Formula & Space group & System & Theory & Remark & Result \\
\hline
Zr6AlAs2 & - & thin (10-10)-oriented layer, ≈13-Å-thick layer, indices in the ordered crystal's lattice basis & r2SCAN & - & work function φ 3.54 eV \\
ZrTiAs2 & P63mc, #186 & - & PET-MAD-S 1.6 (machine-learned potential) & - & shear modulus (VRH average) 69.03 GPa; isotropic Young's modulus in the Voigt–Reuss–Hill (VRH) scheme 170.7 GPa; single-crystal elastic constant C11 173.6 GPa; single-crystal elastic constant C12 59.90 GPa; single-crystal elastic constant C13 82.82 GPa; single-crystal elastic constant C33 174.9 GPa \\
ScPt4Au & F-43m, #216 & - & LDA & - & electronic density of states near the Fermi level (within about 0.4 eV) 0.587 states/eV per atom \\
Nb8N & P42/mnm & C substituting for N, 1 in 4 & PBEsol & - & electronic density of states near the Fermi level (within about 0.4 eV) 0.913 states/eV per atom \\
Pd3Ni4 & R3m, #160 & Mn on the Ni site (site 4 of 4), 6.25% Mn doping & PBEsol & - & length of lattice vector a 2.628 Å; lattice constant c 43.83 Å; mean distance between the dopant and its 12 nearest neighbours 2.588 Å; ΔV_atom/V_atom 0.618 % \\
Ru5Rh & P-6m2, #187 & (11-20) surface, 4.0 Å thick & PBEsol & - & γ_surf 3.51 J/m^2 \\
Mg2Si & Pnma, #62 & Ca on the Mg site (13-fold site), 1 in every 32 substituted & vdW-DF2 & - & electronic density of states near the Fermi level (within about 0.4 eV) 0.210 states/eV per atom \\
arsenopyrite-type FeAsSe & - & - & r²SCAN+rVV10 & - & formation enthalpy -0.24 eV per atom \\
PbCd5S3Se3 & Cm & - & vdW-DF3-opt1 & - & theoretical largest spacing between adjacent energy levels near the Fermi level 0.698 eV; theoretical energy separation between the highest filled and lowest empty states 0.698 eV \\
InSbO3 & R-3, #148 & freestanding sheet, 3L & HSE06+D3(BJ) & - & ionization energy 6.20 eV \\
TiCo6Al & P4/mmm, #123 & - & PBEsol & - & length of lattice vector a 3.569 Å; lattice constant c 6.962 Å \\
Ru2PtCuAl2 & Cmmm & neutral Al vacancy, 24-atom cell & HSE06 & - & electronic density of states near the Fermi level (within about 0.4 eV) 0.612 states/eV per atom \\
RuCuAl3 & I4mm, #107 & neutral O at an interstitial site, 25 atoms per supercell, pure elements as reference & PBEsol & - & defect formation energy -2.35 eV \\
Ga3N2P & P3m1, #156 & (11-20) surface, 10.2 Å thick & r2SCAN & - & theoretical bandgap energy 0.49 eV \\
Ta2AuAl & P4/mmm, #123 & - & BEEF-vdW & without LO-TO splitting & ω_max(Γ) 349 cm-1 \\
Rh2NiAl & Fm-3m & Pt substituting for Ni, 1 in 8 & PET-OMat-S (machine-learned potential) & - & ΔE_sub 0.54 eV \\